AlSbO4 (space group Cmmm) was studied in r2SCAN+rVV10, where its average volume per atom equals 10.1 A^3/atom.